formula & case & functional & remark & total energy minus the energies of bulk rutile (P42/mnm) and isolated H2O at 0 K [meV per cation] & energy of the parent bulk crystal relative to bulk rutile (P42/mnm) [meV per cation] \\
\hline
(100)-cut slab of alpha-PbO2-type GeO2 (Pbcn) with 6 cationic layers and vacuum on both sides & indices for (a, b, c) = (4.3, 5.3, 4.8) Å, 1 H2O(ads) per 25 Å² on each side & LDA on r2SCAN+rVV10 geometries & not checked against measurements & 194.0 & 91.3 \\
4-cation-layer brookite TiO2(210) slab in vacuum & indices for (a, b, c) = (9.2, 5.4, 5.1) Å, 7 H2O(ads) per 73 Å² on each side & r2SCAN on r2SCAN+rVV10 geometries & not checked against measurements; these methods wrongly put other TiO2 phases below rutile & -187.4 & -28.7 \\